Simulation summary

Formula, Space group, Functional, Result
V2W5 intermetallic, C2/m, r²SCAN, "absorption cross section per particle volume (C_abs/V) for a small sphere immersed in water, 400 to 700 nm 11 μm²/μm³; absorption cross section per particle volume (C_abs/V) for a small sphere immersed in water, 700 to 1350 nm 4.3 μm²/μm³"
C9H9ClN2O2, P-1, r2SCAN+rVV10, 45 component of the elastic stiffness tensor in Voigt notation 0.2 GPa; 46 component of the elastic stiffness tensor in Voigt notation -1.4 GPa; 56 component of the elastic stiffness tensor in Voigt notation -0.4 GPa
TiTa2C2, C2/c, r²SCAN, 11 component of the elastic stiffness tensor in Voigt notation 381 GPa; 12 component of the elastic stiffness tensor in Voigt notation 169 GPa; 13 component of the elastic stiffness tensor in Voigt notation 176 GPa; 22 component of the elastic stiffness tensor in Voigt notation 355 GPa; 23 component of the elastic stiffness tensor in Voigt notation 133 GPa; 33 component of the elastic stiffness tensor in Voigt notation 413 GPa
LaNi2ZnAl4, Immm, r²SCAN, electric field gradient V_zz at La 14.1 ×10²¹ V/m²; lanthanum electric field gradient (EFG) asymmetry parameter 0.11; magnitude of C_Q(La) 70.4 MHz; frequency of the uppermost La NQR line 15.1 MHz; electric field gradient V_zz at Ni 1.91 ×10²¹ V/m²; nickel electric field gradient (EFG) asymmetry parameter 0.34